First-principles data

- ReNb2S2Se4 in P3m1: HSE06 hybrid DFT magnetization M 0.14 Bohr magnetons per atom
- BaNi2Pb2O7 in I4/mmm, on the lattice of BaNi2Sn2O7: HISS magnetization M 0.33 Bohr magnetons per atom
- ZnNi2V2O8 in Cmce: HSE06 hybrid DFT magnetization M 0.31 Bohr magnetons per atom
- LiFeBr4 in I-4, using the LiFeCl4 cell parameters: LAK magnetization M 0.83 Bohr magnetons per atom